| Compound | Space group | Functional | Remark | Result |
|---|---|---|---|---|
| GeAs4Te7 | No. 164 | r²SCAN+D4 | without LO-TO splitting | highest-frequency Γ mode without LO–TO splitting 203 cm^-1 |
| La4Ir2I3 | R-3m | vdW-DF3-opt2 | - | ΔHf -0.99 eV per atom |